Calculated properties

Substitutional indium on the silicon site (site 3 of 3) in tetragonal NbSi₇C₈ (P4̄m2) (1 of 14 replaced) was studied in r²SCAN, where its average DOS within approximately ±0.4 eV of the Fermi level equals 0.197 states/eV per atom. A neutral gallium interstitial in triclinic Ba₈ZnGa₂ (P1̄) (supercell size: 33 atoms) was studied in r²SCAN, where its average DOS within approximately ±0.4 eV of the Fermi level equals 0.941 states/eV per atom. A neutral Sc-on-Sn antisite (site 2 of 2) in ScCoSn4 (Fmmm) (24-atom cell) was studied in HSE, where its average DOS within approximately ±0.4 eV of the Fermi level equals 0.379 states/eV per atom. Within r²SCAN, substitutional gold on the cobalt site in orthorhombic BaCoGa₄ (Pmma) (1 of 4 replaced) is found to have an average DOS within approximately ±0.4 eV of the Fermi level of 0.376 states/eV per atom. Within GAM, a neutral magnesium interstitial in rhombohedral Mg₆Ga₅N (R3̄c) (supercell size: 24 atoms) is found to have an average DOS within approximately ±0.4 eV of the Fermi level of 0.325 states/eV per atom. Within HSE, B2 PdAl (Pm-3m) is found to have an average DOS within approximately ±0.4 eV of the Fermi level of 0.259 states/eV per atom. Within HSE, TaPtS2Se2 (P3m1) is found to have an average DOS within approximately ±0.4 eV of the Fermi level of 0.238 states/eV per atom. A neutral aluminum vacancy (site 2 of 3) in tetragonal RuCo₂Ni₃Al₆ (I4mm) (supercell size: 24 atoms) was studied in HSE, where its average DOS within approximately ±0.4 eV of the Fermi level equals 0.261 states/eV per atom, its spin polarisation near the Fermi level equals 10.65 %, its net spin magnetisation per cell equals 4.874 μ_B and its maximum local spin moment equals 1.496 μ_B. A neutral Te vacancy (next to 2 Sn and 1 Zr) in ZrSnTe4 (Imma) (24-atom cell) was studied in r²SCAN-L, where its average DOS within approximately ±0.4 eV of the Fermi level equals 0.393 states/eV per atom. Within DFT-LDA, a neutral Yb-on-Cd antisite in YbCu4Cd (F-43m) (24-atom cell) (remark: doubtful) is found to have an average DOS within approximately ±0.4 eV of the Fermi level of 0.421 states/eV per atom. Within r²SCAN+rVV10, tetragonal Hf₂MnRh (P4/mmm) is found to have an average DOS within approximately ±0.4 eV of the Fermi level of 0.341 states/eV per atom. A15 Mo₃Ir was studied in r²SCAN+SOC, where its average DOS within approximately ±0.4 eV of the Fermi level equals 1.036 states/eV per atom. Within r²SCAN, substitutional phosphorus on the arsenic site in rhombohedral Pb₂AsI (R3m) (1 of 7 replaced) is found to have an average DOS within approximately ±0.4 eV of the Fermi level of 0.080 states/eV per atom. A neutral platinum vacancy (site 4 of 5) in tetragonal TiPt₁₂Sn₃ (P4/mmm) (supercell size: 32 atoms) was studied in GGA-PBEsol, where its average DOS within approximately ±0.4 eV of the Fermi level equals 0.355 states/eV per atom. A neutral oxygen interstitial defect in hexagonal Ta₃AlB₈ (P6/mmm) (supercell size: 48 atoms) was studied in r²SCAN, where its average DOS within approximately ±0.4 eV of the Fermi level equals 0.220 states/eV per atom. A neutral gold vacancy in rhombohedral Mg₂Pd₄AuBi (R3̄m) (supercell size: 32 atoms) was studied in HSE, where its average DOS within approximately ±0.4 eV of the Fermi level equals 0.310 states/eV per atom. Within GGA-PBEsol, Tl2TiFCl4 (P4/mmm) is found to have an average DOS within approximately ±0.4 eV of the Fermi level of 0.381 states/eV per atom, a spin polarisation near the Fermi level of 97.87 % and a maximum local spin moment of 0.722 μ_B. Within HSE, substitutional gallium on the mercury site in trigonal HgGeTe (P3m1) (Ga doping level: 25%) is found to have an average DOS within approximately ±0.4 eV of the Fermi level of 0.287 states/eV per atom. Within r²SCAN+rVV10, a neutral nickel vacancy in cubic ScNi₄Cu (F4̄3m) (supercell size: 24 atoms) (remark: doubtful: the cells may be in different spin or electronic states, so their differences needn't come from the stated change) is found to have an average DOS within approximately ±0.4 eV of the Fermi level of 0.808 states/eV per atom. Within r²SCAN+SOC, hexagonal Sc₅Si₃ (P6₃/mcm) is found to have an average DOS within approximately ±0.4 eV of the Fermi level of 0.606 states/eV per atom. Within GGA-PBEsol, a neutral copper vacancy (next to 2 Cu, 4 Pt and 6 Zn) in orthorhombic Pt₂Cu₃Zn₃ (Pmmm) (supercell size: 32 atoms) is found to have an average DOS within approximately ±0.4 eV of the Fermi level of 0.295 states/eV per atom. Within r²SCAN, triclinic Hf₂NbWC₄ (P1̄) is found to have an average DOS within approximately ±0.4 eV of the Fermi level of 0.305 states/eV per atom. A neutral magnesium vacancy (next to 1 Ga, 3 Mg and 12 Zn) in monoclinic Mg₃Zn₈Ga (Cm) (supercell size: 36 atoms) was studied in HSE, where its average DOS within approximately ±0.4 eV of the Fermi level equals 0.261 states/eV per atom. Within HSE12, substitutional gallium on the silicon site in orthorhombic Ti₂SiGe₃ (C222) (1 of 6 replaced) is found to have an average DOS within approximately ±0.4 eV of the Fermi level of 0.273 states/eV per atom. Pt substituting for Cu in L10 AuCu (P4/mmm) (1 in 16) was studied in DFT-LDA, where its average DOS within approximately ±0.4 eV of the Fermi level equals 0.289 states/eV per atom. Within r²SCAN+rVV10, substitutional copper on the nickel site in orthorhombic CaNi₂O₅ (Cmcm) (Cu doping level: 25%) (remark: not the ground state) is found to have an average DOS within approximately ±0.4 eV of the Fermi level of 0.292 states/eV per atom, a spin polarisation near the Fermi level of -7.58 % and a maximum local spin moment of 1.203 μ_B. Within HISS, a neutral titanium vacancy (next to 2 C and 4 N) in tetragonal Ti₂NbC₂N (I4mm) (supercell size: 30 atoms) is found to have an average DOS within approximately ±0.4 eV of the Fermi level of 0.201 states/eV per atom. Within SG4, trigonal Ni₂AgIn (P3̄m1) is found to have an average DOS within approximately ±0.4 eV of the Fermi level of 0.895 states/eV per atom. Within r²SCAN, Bi substituting for Sb in Ti6InSb2 (P-62m) (16.7% Bi) is found to have an average DOS within approximately ±0.4 eV of the Fermi level of 0.720 states/eV per atom. Substitutional sulfur on the carbon site in hexagonal Ta₂CN (P6̄m2) (1 of 8 replaced) was studied in AM05, where its average DOS within approximately ±0.4 eV of the Fermi level equals 0.445 states/eV per atom. Substitutional palladium on the copper site in cubic RuCu₃Al₈ (Pm3̄m) (1 of 6 replaced) was studied in DFT-LDA, where its average DOS within approximately ±0.4 eV of the Fermi level equals 0.419 states/eV per atom. Within BEEF-vdW, substitutional iron on the manganese site in tetragonal La₂MnPt₄Si₃ (P4̄m2) (1 of 4 replaced) (remark: not the ground state) is found to have an average DOS within approximately ±0.4 eV of the Fermi level of 0.634 states/eV per atom, a spin polarisation near the Fermi level of -8.55 %, a net spin magnetisation per cell of 14.6 μ_B and a maximum local spin moment of 3.648 μ_B.